Q: What does vdW-DF-C09 give for ordered SnS0.25Se0.75 in R-3m, rhombohedral (uniaxially strained by -3.6% along [1-100])?
A: The lowest q = 0 optical phonon frequency ν_opt (minus sign if imaginary) is 39.11 cm^-1.

Task: estimate the PET-OMat-S (machine-learned potential) result for Ni5AuSn6 in R-3.
Answer: polycrystalline transverse sound velocity 1.957 km s⁻¹ and elastic-constant Debye temperature TD 248.3 K